Computed values

Compound & Space group & System & Functional & Remark & Result & measured \\
\hline
kesterite-type MgCu$_2$SnSe$_4$ & - & - & r2SCAN & doubtful: the gap is so narrow that the bands may be inverted & m$_e$* 0.06 m_e & - \\
tetragonal Mg$_5$FeNi$_2$O$_8$ & P4/mmm & - & r2SCAN & not the ground state & calculated band gap 0.00 eV & - \\
rhombohedral Mg$_4$Au$_3$Sn & R$\bar{3}$m & - & SevenNet-l3i5 (machine-learned potential) & - & C$_{44}$ 5.25 GPa; Poisson's ratio (Voigt–Reuss–Hill average) 0.451; longitudinal sound speed in the polycrystalline material 2.991 km/s; polycrystalline transverse sound velocity 0.891 km/s; Debye temperature from elastic constants 112.5 K & - \\
rhombohedral GaBiSe$_2$ & R$\bar{3}$m & cell parameters taken from GaBiTe$_2$ & LDA & - & density of electronic states g(E) within roughly 0.2 eV on either side of the Fermi level 0.018 states/eV per atom & - \\
orthorhombic Mn$_5$Au & Cmmm & - & LDA & - & magnetic moment per atom 0.00 Bohr magnetons per atom & - \\
tetragonal ordered Mg$_{0.5}$Cd$_{0.5}$Se & P4/mmm & - & LDA & - & density of electronic states g(E) within roughly 0.2 eV on either side of the Fermi level 0.171 states/eV per atom; average v$_F$ 3.574 10⁵ m/s & - \\
WVS2Te2 & P-6m2 & no spin & rev-vdW-DF2 & - & calculated band gap 0.00 eV & - \\
orthorhombic hafnium(IV) silicate & Cmmm & - & HSE06 & - & lattice parameter a 6.296 Å; length of lattice vector b 6.492 Å; unit-cell parameter c 2.945 Å; density 7.464 g/cc; avg. NN distance r$_{NN}$ 1.840 Å; shortest Hf–neighbor distance in the first coordination shell 2.027 Å & HfSiO4 (phase not stated): density 6.97 g/cm³ \\
tetragonal Nb$_4$Sn$_3$ & I4/mmm & - & PBEsol+DMFT & - & largest screened d-shell local moment in the paramagnetic phase 0.101 Bohr magnetons; largest instantaneous d-shell magnetic moment 1.750 Bohr magnetons; ratio of the quasiparticle effective mass to the band mass 1.112 & - \\
Zr4VC3N2 & R-3m & - & PBEsol+DMFT & - & largest screened d-shell local moment in the paramagnetic phase 0.183 Bohr magnetons; largest instantaneous d-shell magnetic moment 1.772 Bohr magnetons; ratio of the quasiparticle effective mass to the band mass 1.111 & - \\
hexagonal SrIr$_3$Ga$_2$ & P6/mmm & - & PET-OMAD-S (machine-learned potential) & without LO-TO splitting & maximum zone-center phonon frequency (no LO-TO splitting) 278 cm-1 & - \\
CdZn2BiSb & P-3m1 & -0.5% biaxial strain in the (0001) plane & PBEsol & - & density of electronic states g(E) within roughly 0.2 eV on either side of the Fermi level 0.342 states/eV per atom; total energy per atom referenced to zero strain 0.454 meV/atom; average in-plane stress (σ$_{xx}$ + σ$_{yy}$)/2 (tensile > 0) -0.478 GPa & - \\
tetragonal Ta$_7$Mo & I4/mmm & - & PBEsol & - & density of electronic states g(E) within roughly 0.2 eV on either side of the Fermi level 1.190 states/eV per atom & - \\
YNi2Ga & P63/mmc & - & TPSS & - & density of electronic states g(E) within roughly 0.2 eV on either side of the Fermi level 0.568 states/eV per atom & - \\
monoclinic HfPdAu$_6$ & C2/m & C2/m ordered phase, 50% dissimilar pairs & WC & - & density of electronic states g(E) within roughly 0.4 eV on either side of the Fermi level 0.420 states/eV per atom & - \\
trigonal PbHg$_2$SeTe$_2$ & P3m1 & cell parameters taken from PbCd$_2$SeTe$_2$ & HSE06 & - & calculated minimum direct band gap 0.690 eV & - \\
orthorhombic BaCuSO & Pmmm & - & AM05 & - & polycrystalline transverse sound velocity 2.156 km/s; Debye temperature from elastic constants 266.0 K & - \\
orthorhombic TaAu$_2$ & Immm & - & HSE06 & - & calculated band gap 0.00 eV & - \\
tetragonal LaPtPb$_2$Si & I4mm & [110] axis strained uniaxially by -2.4% & optB88-vdW & - & calculated band gap 0.00 eV & - \\
Mn5Si2Al & I4/mmm & - & HISS & - & density of electronic states g(E) within roughly 0.2 eV on either side of the Fermi level 0.371 states/eV per atom; spin polarization near the Fermi level -35.66 %; largest on-site spin moment 3.591 Bohr magnetons & - \\
monoclinic CuOF & C2/m & - & PBEsol+DMFT & - & largest screened d-shell local moment in the paramagnetic phase 0.008 Bohr magnetons; largest instantaneous d-shell magnetic moment 0.326 Bohr magnetons; ratio of the quasiparticle effective mass to the band mass 1.002 & - \\
cubic Ba$_2$UCdO$_6$ & Fm$\bar{3}$m & - & TASK & - & calculated band gap 2.21 eV & - \\
ZrRuMnAl & F-43m & +1.6% uniaxial strain along [001] & PBEsol+DMFT & - & largest screened d-shell local moment in the paramagnetic phase 2.262 Bohr magnetons; largest instantaneous d-shell magnetic moment 2.756 Bohr magnetons & - \\
Pb4SbBr5 & C2/m & - & SevenNet-l3i5 (machine-learned potential) & - & volume 40.6 Å³/atom & - \\